First-principles data

NO adsorbed at the hydroxylated (111) facet of bixbyite-structured In<sub>2</sub>O<sub>3</sub> bearing 3.4 bridging OH groups per nm², 0.56 intact molecules per nm² by ωB97M-V//r2SCAN+rVV10 (remark: not checked against measurements) → adsorption energy, defined as E(adsorbate/surface) − E(surface) − E(free adsorbate) -0.23 eV
B<sub>2</sub>H<sub>6</sub> adsorbed on the clean GaN(10-10) surface, 1.01 intact molecules per nm² by r2SCAN+rVV10 (remark: not checked against measurements; at best metastable, as a reacted form is lower in r2SCAN+rVV10) → adsorption energy, defined as E(adsorbate/surface) − E(surface) − E(free adsorbate) -0.71 eV
AlH<sub>2</sub>I adsorbed on θ-CuAl<sub>2</sub>(101) (Al/Cu-terminated) by rev-vdW-DF2 (remark: this method missed its lab check) → energy of adsorption (negative = exothermic) -1.61 eV, formation energy with Al(s), HI(g) and H<sub>2</sub>(g) as reference states -1.67 eV
HCOOH on Ru(10-15) with 2.4 Me-amd nm⁻² preadsorbed, 1.69 nm² cell, Me-amd: N,N'-dimethylacetamidinate by optB88-vdW//rev-vdW-DF2 (remark: the same calculation in rev-vdW-DF2 missed its lab check on clean surfaces) → energy of adsorption (negative = exothermic) -0.84 eV